{"formula": "SnTe2", "sg": "R-3m", "case": "free-standing 2D crystal, 1L", "xc": "DFT-LDA", "work function [eV]": 5.2}
{"formula": "Sn2Si2Ge3", "sg": "Cm", "xc": "DFT-LDA", "theoretical gap between filled and empty levels [eV]": 0.000}
{"formula": "RhCo6Ni", "sg": "P4/mmm", "xc": "GGA-PBEsol", "net moment [μB/atom]": 1.4}
{"formula": "Ru3RhPt2", "sg": "P3m1", "xc": "r²SCAN", "theoretical band gap [eV]": 0.0}
{"formula": "WP2", "sg": "Cmc21", "case": "(100) surface, 6.3 Å film", "xc": "r²SCAN", "surface energy [J/m2]": 2.5}
{"formula": "MgNi6Ga8", "sg": "R-3", "xc": "GGA-PBEsol", "volume [Å³/atom]": 14}
{"formula": "Ca3Ag2Al7", "sg": "R-3m", "case": "substitutional Cd on the Ag site, on 1 of 8 sublattice sites", "xc": "r²SCAN-L", "remark": "doubtful: it includes the strain energy of another functional's geometry", "substitution energy [eV]": 0.4}
{"formula": "ordered In0.75Ga0.25As", "sg": "Amm2", "xc": "HSE", "volume [Å³/atom]": 28}
{"formula": "L12 TiAl3", "case": "substitutional vanadium on the Ti site, on 1 of 8 sublattice sites", "xc": "optPBE-vdW", "substitution energy [eV]": 1.0}
{"formula": "W2MoAl3N6", "sg": "P3m1", "case": "neutral W vacancy (site 1 of 2), 48-atom cell", "xc": "HSE", "remark": "doubtful: the cells may differ in a second way, such as a distortion that only some of them made, so their differences needn't come from the stated change", "density of states within about 0.4 eV of the Fermi level [states/eV per atom]": 0.172, "spin polarisation near the Fermi level [%]": -11.85, "net spin moment of the cell [μB]": 1.372, "largest spin moment on one atom [μB]": 0.421}
{"formula": "Mn3Cr2Fe3Co3Si5", "sg": "R3m", "xc": "r²SCAN", "remark": "doubtful", "volume [Å³/atom]": 11}
{"formula": "La2AgGa2(1 0 0)", "sg": "P4/mbm", "case": "t_film = 7.1 Å", "xc": "GGA-PBEsol", "surface energy [J/m2]": 1.1}